Simulation summary

Formula & Space group & Theory & Result \\
\hline
Sr$_2$SiSe$_4$ & Pnma & r2SCAN+rVV10 & electric field gradient V$_{zz}$ at Si -0.38 ×10²¹ V/m²; η of the EFG at Si 0.35 \\
Cu2CdGeTeSe3 & Cm & r2SCAN+rVV10 & electron effective mass m* 0.06 m_e \\
Sr$_2$NiBiN & P4/mmm & DFT-r2SCAN & L* 74; a* -3; b* value 10; C* (CIELAB color) 11 \\
C$_6$H$_4$N$_2$S$_2$ & P2$_1$/c & r2SCAN+rVV10 & Bader volume averaged over C sites 10.0 Å^3; Bader volume averaged over H sites 5.8 Å^3; Bader volume averaged over N sites 17.0 Å^3; Bader volume averaged over S sites 23.9 Å^3 \\
Hf$_2$FeZn & P4/mmm & DFT-r2SCAN & real part of the dielectric function at 633 nm 5.9; imaginary part of the dielectric constant at a wavelength of 633 nm 20 \\
Ca$_2$InGa & Fm$\bar{3}$m & DFT-r2SCAN & L* 83; a* 9; b* value 8; C* (CIELAB color) 12 \\
CoNiPt & I4mm & DFT-r2SCAN & volume magnetization μ$_{0M}$ 0.97 T; degree of spin polarisation at the Fermi energy -57 % \\
Na2MgSi & P63/mmc & DFT-r2SCAN & elastic modulus c$_{11}$ 83.9 GPa; elastic modulus c$_{12}$ 20.0 GPa; elastic modulus c$_{13}$ 9.3 GPa; elastic modulus c$_{33}$ 47.5 GPa; elastic modulus c$_{44}$ 20.1 GPa \\
CaMnCoAs$_2$ & Cm & DFT-r2SCAN & maximum ρλ over the transport axes 94.8 ×10⁻¹⁶ Ω m² \\
MnFe$_3$Pt$_{12}$ & P4/mmm & DFT-r2SCAN & logarithmic volume derivative of the magnetic moment 0.48; bulk modulus 243 GPa \\
La$_6$NiBi$_2$ & P$\bar{6}$2m & r2SCAN+rVV10 & calculated band gap with SOC 0.00 eV \\
double perovskite LiSr$_2$ReO$_6$ & Fm$\bar{3}$m & DFT-HSE06 & calculated band-gap energy 3.07 eV \\